First-principles data

Calculations on NbWGe2Si2 (C2/m) with PBEsol yield a formation energy from the elements of -0.36 eV/atom.
With r2SCAN+SOC, we obtain for intermetallic CaAuBi2 (P4/nmm, no. 129) a formation energy from the elements of -0.49 eV/atom.
With r²SCAN, we obtain for intermetallic La2PtNiZn4 (Amm2, no. 38) a formation energy from the elements of -0.58 eV/atom.
With PET-OMAD-S (machine-learned potential), we obtain for ordered Ti2PdSi0.5Ge1.5 (Amm2, no. 38) a formation energy from the elements of -0.74 eV/atom.
Calculations on Ti4AuInC2 (P-6m2) with r2SCAN+SOC (remark: doubtful: it includes the strain energy of another functional's geometry) yield a formation energy from the elements of -0.80 eV/atom.
Calculations on Al2BP2As (I-4m2, no. 119) with LDA (remark: doubtful: it includes the strain energy of another functional's geometry) yield a formation energy from the elements of -0.24 eV/atom.
Calculations on SrSiBi2O8 (P-3, no. 147) with WC yield a formation energy from the elements of -1.49 eV/atom.
Calculations on YSc2N3 (Pmmn) with BEEF-vdW (remark: doubtful: it includes the strain energy of another functional's geometry) yield a formation energy from the elements of -1.79 eV/atom.
With HSE06, we obtain for intermetallic Zr8Au (I4/mmm, no. 139) (remark: doubtful: it includes the strain energy of another functional's geometry) a formation energy from the elements of -0.04 eV/atom.
Calculations on Tl2SeSO4F2 (Pm, no. 6) with SevenNet-0 (machine-learned potential) yield a formation energy from the elements of -1.29 eV/atom.
With HSE06, we obtain for MgCdS2 (Cm) (remark: doubtful: it includes the strain energy of another functional's geometry) a formation energy from the elements of -1.14 eV/atom.
With BEEF-vdW, we obtain for Magnéli phase Ti6O11 (remark: doubtful: it includes the strain energy of another functional's geometry) a formation energy from the elements of -3.03 eV/atom. Measurements on Ti6O11 (P-1) find a formation enthalpy of -5248.1 kJ/mol (298 K).
Calculations on a free-standing 2D crystal of tin molybdenum selenide SnMoSe4 (Cm, no. 8) (1 ML) with LDA (remark: doubtful: it includes the strain energy of another functional's geometry) yield a formation energy from the elements of -0.20 eV/atom.
With r2SCAN+rVV10, we obtain for intermetallic Ti2Ni3 (Cmcm, no. 63) a formation energy from the elements of -0.42 eV/atom.
Calculations on the hafnium vanadium cobalt silicide Hf3VCo4Si4 (Pm, no. 6) with SevenNet-0 (machine-learned potential) yield a formation energy from the elements of -0.81 eV/atom.
With PBEsol, we obtain for intermetallic Co10Ni3Pt3 (Imm2, no. 44) a formation energy from the elements of -0.02 eV/atom.